Relaxed structures from a DFT study of C on Si's site next to Ga on Si's site in SiC (P63mc); 4H polytype

They can include metastable forms, forms that only their symmetry keeps from distorting, and reference structures, such as a clean host or a free molecule. Many lattices were held, and may come from another functional. Learned potentials proposed many of the starting structures, and made any amorphous part.

A supercell with the defect (49 C, 1 Ga and 46 Si atoms, charge -1), relaxed in r2SCAN:
96
Lattice="9.2337 5.3311 0 -9.2337 5.3311 0 0 5.3311 10.0772" pbc="T T T"
Si 1.589 2.652 0.004
Si 0.004 5.327 0
Si 3.115 5.294 -0.001
Si 6.11 5.278 0.019
Si -6.144 5.382 0.006
Si -3.091 5.382 0.002
C -4.609 8.001 0.03
Si -1.606 7.985 0.017
C -4.628 7.99 1.715
C -1.54 2.665 1.889
C 1.538 2.662 1.89
C -6.16 5.328 1.891
C -3.077 5.331 1.89
C 0.002 5.328 1.893
C 3.077 5.328 1.886
C 6.153 5.341 1.906
C -1.53 7.99 1.905
C 1.536 7.994 1.885
C 4.615 7.998 1.889
C -0.004 10.656 1.888
Si 0.002 1.772 2.517
Si -4.616 4.444 2.521
Si -1.539 4.442 2.525
Si 1.542 4.439 2.522
Si 4.616 4.425 2.482
Si -6.143 7.111 2.486
Si -3.093 7.119 2.479
Si 0.001 7.105 2.529
Si 3.075 7.103 2.513
Si 6.155 7.11 2.528
Si -1.543 9.772 2.526
Si 1.538 9.77 2.52
C -1.54 4.441 4.417
C 1.54 4.44 4.418
C -6.142 7.108 4.397
C -3.091 7.123 4.38
C 0.001 7.107 4.425
C 3.07 7.099 4.396
C 6.156 7.11 4.416
C -4.619 9.761 4.394
C -1.539 9.778 4.421
C 1.543 9.768 4.416
C 4.619 9.77 4.41
C 0.009 12.434 4.403
Si -3.082 5.345 5.042
Si -0.004 5.328 5.047
Si 3.081 5.331 5.04
Si -7.688 7.992 5.037
Si -4.615 7.999 5.039
Si -1.546 8 5.037
Si 4.606 7.99 5.037
Si -3.085 10.668 5.042
Si 0.005 10.662 5.043
Si 3.087 10.656 5.042
Si 1.545 7.993 5.052
Si 7.702 7.991 5.054
C -0.006 5.327 6.932
C -3.082 5.427 6.894
C -4.621 8.016 6.927
C -1.538 8.014 6.931
C 1.537 7.995 6.946
C 4.534 7.951 6.869
C 0.013 10.649 6.93
C -6.157 10.661 6.94
C -3.089 10.677 6.939
C 3.088 10.651 6.939
C -1.461 13.279 6.902
C 1.558 13.323 6.931
Si -1.558 6.225 7.548
Si -0.004 14.199 7.548
Si 1.532 6.216 7.559
Si -6.153 8.895 7.555
Si -3.083 8.903 7.555
Si 0.006 8.884 7.556
Si 3.113 8.854 7.579
Ga 6.128 8.873 7.601
Si 1.55 11.542 7.555
Si -4.63 11.6 7.579
Si -1.525 11.555 7.551
Si 4.629 11.565 7.55
C -1.571 6.191 9.453
C 1.526 6.213 9.457
C 3.245 8.789 9.521
C -6.151 8.918 9.454
C -3.09 8.918 9.453
C 0.027 8.876 9.456
C -1.532 11.547 9.454
C 1.558 11.527 9.454
C 4.616 11.562 9.453
C -4.619 11.747 9.524
C -0.04 14.205 9.451
C 5.968 8.78 9.628
Si -4.618 8.004 10.076
Si -1.543 7.991 10.074
Si 9.218 10.652 10.072
Si 1.531 13.328 10.071

A supercell with the defect (49 C, 1 Ga and 46 Si atoms, charge -1), relaxed in HSE06:
96
Lattice="9.2337 5.3311 0 -9.2337 5.3311 0 0 5.3311 10.0772" pbc="T T T"
Si 1.591 2.652 0.004
Si 0.004 5.327 0
Si 6.109 5.276 0.019
Si -6.143 5.384 0.005
Si -3.092 5.385 0.001
C -4.613 7.999 0.03
Si -1.609 7.985 0.017
C -4.629 7.99 1.703
C -1.54 2.665 1.889
C 1.538 2.662 1.891
C -6.16 5.328 1.892
C -3.077 5.331 1.889
C 0.002 5.328 1.894
C 3.077 5.328 1.886
C 6.152 5.341 1.906
C -1.53 7.99 1.906
C 1.536 7.994 1.885
C 4.615 7.998 1.889
C -0.004 10.656 1.888
Si 0.002 1.772 2.517
Si -4.617 4.444 2.521
Si -1.54 4.442 2.525
Si 1.542 4.438 2.522
Si 4.616 4.423 2.48
Si -6.143 7.111 2.484
Si -3.095 7.12 2.476
Si 0.001 7.105 2.53
Si 3.075 7.103 2.513
Si 6.155 7.11 2.528
Si -1.544 9.772 2.526
Si 1.538 9.77 2.52
C -1.54 4.442 4.417
C 1.54 4.44 4.419
C -6.141 7.108 4.397
C -3.092 7.123 4.378
C 0.001 7.107 4.426
C 3.07 7.099 4.396
C 6.156 7.11 4.416
C -4.619 9.76 4.392
C -1.539 9.778 4.421
C 1.543 9.768 4.417
C 4.619 9.77 4.41
C 0.01 12.433 4.403
Si -3.082 5.345 5.041
Si -0.004 5.328 5.047
Si 3.081 5.331 5.04
Si -7.688 7.992 5.036
Si -4.615 7.999 5.039
Si -1.546 8 5.036
Si 4.606 7.99 5.035
Si -3.086 10.668 5.041
Si 0.004 10.662 5.043
Si 3.087 10.656 5.042
Si 1.545 7.993 5.052
Si 7.702 7.991 5.053
C -0.005 5.328 6.932
C -3.082 5.427 6.894
C -4.621 8.016 6.928
C -1.537 8.014 6.932
C 1.538 7.995 6.948
C 4.535 7.951 6.868
C 0.013 10.649 6.93
C -6.157 10.661 6.941
C -3.09 10.678 6.94
C 3.088 10.65 6.94
C -1.461 13.279 6.903
C 1.559 13.323 6.931
Si -1.558 6.226 7.548
Si -0.003 14.199 7.548
Si 1.532 6.216 7.56
Si -6.153 8.895 7.556
Si -3.083 8.903 7.555
Si 0.006 8.884 7.556
Si 3.114 8.853 7.581
Ga 6.128 8.873 7.602
Si 1.55 11.542 7.555
Si -4.63 11.601 7.581
Si -1.524 11.555 7.551
Si 4.629 11.566 7.551
C -1.572 6.19 9.453
C 1.526 6.213 9.457
C 3.254 8.782 9.525
C -6.151 8.919 9.455
C -3.09 8.919 9.454
C 0.029 8.876 9.456
C -1.531 11.547 9.455
C 1.56 11.526 9.454
C 4.616 11.562 9.454
C -4.62 11.759 9.528
C -0.041 14.205 9.451
C 5.96 8.775 9.631
Si -4.618 8.004 10.075
Si -1.544 7.991 10.074
Si 3.117 10.622 10.076
Si 9.217 10.652 10.071
Si 1.531 13.328 10.071

A supercell with the defect (49 C, 1 Ga and 46 Si atoms, charge -1), relaxed in PBEsol:
96
Lattice="9.2337 5.3311 0 -9.2337 5.3311 0 0 5.3311 10.0772" pbc="T T T"
Si 1.593 2.653 0.002
Si 0.004 5.327 0
Si 6.109 5.273 0.016
Si -6.141 5.385 0.005
Si -3.094 5.386 0.001
C -4.612 7.999 0.028
Si -1.61 7.986 0.014
C -4.629 7.99 1.694
C -1.54 2.665 1.888
C 1.538 2.662 1.891
C -6.16 5.328 1.892
C -3.077 5.331 1.889
C 0.002 5.328 1.894
C 3.077 5.327 1.886
C 6.153 5.34 1.905
C -1.53 7.991 1.905
C 1.536 7.994 1.885
C 4.615 7.998 1.889
C -0.004 10.656 1.889
Si 0.002 1.772 2.517
Si -4.617 4.444 2.521
Si -1.54 4.443 2.525
Si 1.542 4.439 2.523
Si 4.617 4.42 2.479
Si -6.14 7.113 2.484
Si -3.096 7.121 2.475
Si 0.001 7.105 2.53
Si 3.075 7.102 2.513
Si 6.155 7.109 2.527
Si -1.544 9.772 2.526
Si 1.538 9.77 2.521
C -1.54 4.442 4.417
C 1.54 4.44 4.419
C -6.141 7.108 4.396
C -3.092 7.122 4.377
C 0.002 7.108 4.426
C 3.071 7.099 4.396
C 6.157 7.11 4.415
C -4.619 9.759 4.391
C -1.539 9.778 4.421
C 1.543 9.769 4.417
C 4.619 9.77 4.409
C 0.009 12.434 4.404
Si -3.082 5.344 5.041
Si -0.003 5.328 5.047
Si 3.082 5.331 5.041
Si -7.688 7.992 5.037
Si -4.615 7.998 5.04
Si -1.547 8 5.036
Si 4.607 7.991 5.035
Si -3.087 10.668 5.041
Si 0.004 10.663 5.043
Si 3.087 10.656 5.043
Si 1.546 7.994 5.054
Si 7.701 7.992 5.054
C -0.005 5.328 6.933
C -4.621 8.015 6.928
C -1.538 8.013 6.931
C 1.54 7.996 6.949
C 4.54 7.954 6.87
C 0.012 10.649 6.93
C 3.087 10.65 6.941
C -6.155 10.662 6.941
C -3.091 10.677 6.94
C 6.152 10.751 6.897
C -1.468 13.283 6.906
C 1.558 13.323 6.931
Si -1.557 6.225 7.549
Si -0.004 14.2 7.549
Si 1.533 6.216 7.56
Si -6.153 8.895 7.556
Si -3.083 8.902 7.555
Si 0.006 8.884 7.556
Si 3.115 8.855 7.585
Ga 6.128 8.874 7.605
Si 1.549 11.542 7.555
Si -4.629 11.601 7.585
Si -1.526 11.555 7.552
Si 4.628 11.565 7.551
C -1.574 6.189 9.453
C 1.526 6.213 9.457
C 3.262 8.778 9.527
C -6.151 8.92 9.455
C -3.09 8.92 9.454
C 0.029 8.875 9.456
C -1.531 11.547 9.454
C 1.561 11.525 9.454
C 4.616 11.562 9.453
C -4.62 11.767 9.531
C -0.042 14.204 9.451
C 5.953 8.771 9.628
Si -4.618 8.004 10.075
Si -1.544 7.991 10.073
Si 3.117 10.62 10.075
Si 9.218 10.652 10.072
Si 1.531 13.328 10.071

A supercell with the defect (49 C, 1 Ga and 46 Si atoms, charge -1), relaxed in RPBE:
96
Lattice="9.2337 5.3311 0 -9.2337 5.3311 0 0 5.3311 10.0772" pbc="T T T"
Si 1.591 2.654 0.002
Si 0.004 5.327 0
Si 6.11 5.275 0.018
Si -6.142 5.383 0.004
Si -3.093 5.384 0
C -4.612 7.999 0.03
Si -1.608 7.986 0.016
C -4.629 7.989 1.704
C -1.54 2.665 1.888
C 1.538 2.662 1.89
C -6.16 5.328 1.892
C -3.077 5.331 1.889
C 0.002 5.328 1.894
C 3.077 5.327 1.886
C 6.153 5.341 1.907
C -1.529 7.99 1.906
C 1.536 7.994 1.885
C 4.615 7.998 1.889
C -0.004 10.656 1.888
Si 0.003 1.772 2.516
Si -4.617 4.444 2.521
Si -1.539 4.443 2.524
Si 1.542 4.438 2.523
Si 4.616 4.421 2.482
Si -6.141 7.112 2.486
Si -3.096 7.121 2.477
Si 0.001 7.105 2.531
Si 3.075 7.102 2.512
Si 6.155 7.11 2.528
Si -1.544 9.772 2.526
Si 1.538 9.77 2.521
C -1.54 4.442 4.416
C 1.54 4.44 4.419
C -6.141 7.108 4.397
C -3.091 7.123 4.377
C 0.002 7.107 4.426
C 3.07 7.099 4.395
C 6.157 7.111 4.416
C -4.619 9.76 4.392
C -1.539 9.779 4.421
C 1.543 9.768 4.417
C 4.619 9.77 4.409
C 0.01 12.434 4.403
Si -3.082 5.345 5.04
Si -0.004 5.328 5.047
Si 3.082 5.331 5.041
Si -7.688 7.992 5.037
Si -4.615 7.998 5.04
Si -1.547 8 5.036
Si 4.606 7.99 5.034
Si -3.086 10.668 5.042
Si 0.004 10.662 5.043
Si 3.086 10.656 5.043
Si 1.546 7.993 5.053
Si 7.702 7.991 5.052
C -0.005 5.328 6.933
C -3.081 5.428 6.893
C -4.621 8.016 6.928
C -1.538 8.014 6.932
C 1.538 7.996 6.948
C 4.534 7.951 6.868
C 0.013 10.649 6.93
C -6.156 10.661 6.941
C -3.09 10.677 6.941
C 3.088 10.65 6.94
C -1.46 13.279 6.902
C 1.559 13.323 6.931
Si -1.557 6.227 7.549
Si -0.002 14.2 7.548
Si 1.533 6.216 7.56
Si -6.153 8.895 7.556
Si -3.083 8.902 7.555
Si 0.006 8.884 7.557
Si 3.112 8.855 7.583
Ga 6.13 8.874 7.604
Si 1.549 11.542 7.555
Si -4.63 11.599 7.583
Si -1.525 11.554 7.552
Si 4.627 11.566 7.551
C -1.573 6.19 9.453
C 1.526 6.213 9.457
C 3.255 8.782 9.524
C -6.151 8.919 9.455
C -3.09 8.919 9.453
C 0.028 8.876 9.456
C -1.531 11.547 9.454
C 1.56 11.526 9.454
C 4.616 11.562 9.453
C -4.62 11.759 9.528
C -0.042 14.204 9.451
C 5.959 8.774 9.634
Si -4.618 8.004 10.075
Si -1.544 7.991 10.073
Si 3.115 10.621 10.075
Si 9.218 10.652 10.071
Si 1.53 13.328 10.07
